Relaxed structures from a DFT study of the reaction Al(CH3CH(CH2)CH3)3* → Al(CH3CH(CH2)CH3)2* + CH3CH(CH2)CH3* on Al/Ni-terminated NiAl(110) precovered with 2.4 Me-amd per nm²

They can include metastable forms and reference structures, such as a clean host or a free molecule. Learned potentials proposed many of the starting structures, and made any amorphous part.

A slab (Al56C16H36N8Ni56), relaxed in rev-vdW-DF2 with the first 56 atoms held:
172
Lattice="14.112 0 0 -4.704 11.6418 0 0 0 25" pbc="T T F"
Ni 0 0 6
Ni 7.056 0 6
Al 4.704 0.832 6
Al 11.76 0.832 6
Ni 2.352 1.663 6
Ni 9.408 1.663 6
Al 0 2.495 6
Al 7.056 2.495 6
Ni 4.704 3.326 6
Ni 11.76 3.326 6
Al 2.352 4.158 6
Al 9.408 4.158 6
Ni 0 4.989 6
Ni 7.056 4.989 6
Al -2.352 5.821 6
Al 4.704 5.821 6
Ni 2.352 6.652 6
Ni 9.408 6.652 6
Al 0 7.484 6
Al 7.056 7.484 6
Ni -2.352 8.316 6
Ni 4.704 8.316 6
Al 2.352 9.147 6
Al 9.408 9.147 6
Ni 0 9.979 6
Ni 7.056 9.979 6
Al -2.352 10.81 6
Al 4.704 10.81 6
Ni 3.528 0 8.037
Ni 10.584 0 8.037
Al 1.176 0.832 8.037
Al 8.232 0.832 8.037
Ni 5.88 1.663 8.037
Ni 12.936 1.663 8.037
Al 3.528 2.495 8.037
Al 10.584 2.495 8.037
Ni 1.176 3.326 8.037
Ni 8.232 3.326 8.037
Al -1.176 4.158 8.037
Al 5.88 4.158 8.037
Ni 3.528 4.989 8.037
Ni 10.584 4.989 8.037
Al 1.176 5.821 8.037
Al 8.232 5.821 8.037
Ni -1.176 6.652 8.037
Ni 5.88 6.652 8.037
Al 3.528 7.484 8.037
Al 10.584 7.484 8.037
Ni 1.176 8.316 8.037
Ni 8.232 8.316 8.037
Al -1.176 9.147 8.037
Al 5.88 9.147 8.037
Ni -3.528 9.979 8.037
Ni 3.528 9.979 8.037
Al 1.176 10.81 8.037
Al 8.232 10.81 8.037
Ni 7.067 0.013 9.994
Al 4.716 0.849 10.033
Al 11.768 0.832 10.015
Ni 2.336 1.65 10.044
Ni 9.409 1.665 10.021
Al -0.008 2.492 10.043
Ni 4.703 3.332 10.014
Ni 11.741 3.313 9.993
Al 9.387 4.141 10.037
Al 2.349 4.153 10.009
Ni 7.062 4.984 10.008
Al 11.748 5.803 10.024
Ni 9.423 6.647 10.048
Al 7.054 7.48 10.007
Al -2.346 10.807 10.05
Al 4.724 10.817 10.047
Al 7.057 2.499 10.054
Ni 0.024 5.015 10.056
Al 4.702 5.83 10.073
Al 0.037 7.504 10.137
Ni -2.339 8.297 10.139
Al 2.337 9.13 10.072
Al 9.403 9.138 10.052
Ni -0.015 9.955 10.101
Ni 7.065 9.979 10.117
Ni 9.404 11.638 10.145
Ni 2.347 6.658 10.195
Ni 4.711 8.326 10.18
Ni 3.543 0.026 11.928
Ni 10.645 0.061 11.933
Ni 12.896 1.654 11.925
Ni 1.183 3.343 11.911
Ni 3.459 4.931 11.928
Ni 10.55 4.939 11.917
Ni -1.239 6.581 11.902
Ni 5.978 6.662 11.927
Ni 8.189 8.267 11.925
Ni -3.531 9.974 11.898
Ni 3.52 10.035 11.901
Ni 5.89 1.705 11.98
Ni 8.23 3.324 11.984
Al 8.243 0.853 12.146
Al 3.537 2.49 12.14
Al -1.212 4.107 12.091
Al 5.873 4.175 12.134
Al 8.231 5.794 12.149
Al 1.181 10.902 12.06
Al 10.579 2.5 12.188
Ni 1.258 8.386 12.175
Al 3.622 7.441 12.331
Al 10.563 7.447 12.342
Al 5.868 9.207 12.345
Al 1.173 0.86 12.368
Al 1.123 5.811 12.371
Al -1.215 9.144 12.369
Al 8.264 10.808 12.38
N 1.391 8.342 14.142
H 3.544 5.293 14.221
N 4.289 7.254 14.221
N 0.879 0.798 14.338
H 10.052 5.45 14.308
N 0.765 6.124 14.28
N 11.02 7.305 14.275
H 7.925 8.725 14.286
N -1.709 9.174 14.307
N 5.332 9.315 14.259
H 2.902 9.779 14.251
N 8.863 10.602 14.268
H 5.885 11.334 14.295
H 1.921 2.602 14.449
H 0.198 4.129 14.447
H -0.915 11.109 14.377
H 1.329 10.387 14.74
C 1.986 9.502 14.795
C 4.077 5.977 14.904
C 1.041 7.297 14.879
C 4.881 8.234 14.91
C 10.447 6.189 15.022
C -2.39 8.218 14.953
C 8.46 9.39 14.983
C 5.45 10.584 14.977
C -4.529 11.499 14.964
C 1.55 1.823 15.132
C 0.34 5.001 15.103
C -1.27 10.335 15.08
H 5.031 5.489 15.169
H 9.334 8.83 15.342
H 4.462 10.966 15.289
H -0.625 5.183 15.611
H 11.196 5.665 15.64
H 2.423 1.42 15.678
H 9.612 6.508 15.675
H -2.095 10.778 15.657
H 0.871 2.308 15.85
H 3.469 6.088 15.818
H 2.253 9.332 15.849
H 7.8 9.594 15.841
H -0.447 10.101 15.773
H 1.095 4.725 15.863
H 6.096 10.534 15.867
C 0.966 7.396 16.389
C 5.085 8.072 16.397
C -2.39 8.144 16.465
C -4.556 11.419 16.475
H 5.697 7.175 16.582
H 0.663 8.396 16.717
H 0.25 6.676 16.797
H -1.966 7.182 16.788
H 5.593 8.932 16.841
H 9.855 10.419 16.819
H 8.527 11.584 16.836
H 1.94 7.172 16.854
H 4.132 7.923 16.927
H 10.696 8.172 16.864
H -1.812 8.945 16.931
H 0.802 0.509 16.953
